Crystal & Functional & Remark & Binding energy of the free neutral atom to the sheet (positive if bound) [eV] \\
\hline
isolated Au adatom on a freestanding 2H-phase MoS2 monolayer biaxially stretched by 4% & r2SCAN+rVV10 & not checked against measurements & 1.07 \\
interstitial Ni inside the layer in free-standing monolayer 2H-MoTe2 & r2SCAN+rVV10 & not checked against measurements & 3.96 \\
an adatom of Se on free-standing monolayer 1T-PtSe2 & r2SCAN+rVV10 & depends on the cell's size; not checked against measurements & 1.97 \\
adsorbed Au adatom on a free-standing pentagonal PdS2 sheet one layer thick & r2SCAN+rVV10 & not checked against measurements & 1.50 \\
tin ad-atom on a free-standing SnO sheet one layer thick & r2SCAN+rVV10 & not checked against measurements & 1.48 \\
Ni_int inside the layer in free-standing InSe monolayer & r2SCAN+rVV10 & not checked against measurements & 3.75 \\
free-standing 2H-WSe2 monolayer with an adsorbed I atom & DFT-HSE06 & not checked against measurements & 0.34 \\
freestanding 1T-HfSe2 monolayer with one F adatom & DFT-HSE06 & depends on the cell's size; not checked against measurements & 2.60 \\